Simulation summary

formula, symmetry, functional, result
Rb4K4Se3S, Pm, PBEsol, computed band gap 2.03 eV
AlLuLa2O6, "R-3, No. 148", PBEsol, mean electronic relative permittivity 4.852; long-wavelength refractive index (mean over directions) 2.203; birefringence (extraordinary less ordinary index) -0.098